Task: estimate the DFT-PBEsol result for MoGeSi (I4mm) (+0.75% strain applied along the [001] axis).
Answer: V/N 14 A^3/atom

Task: estimate the PET-OMat-S (machine-learned potential) result for GeInGaSe4 (I-4m2).
Answer: V/N 24 A^3/atom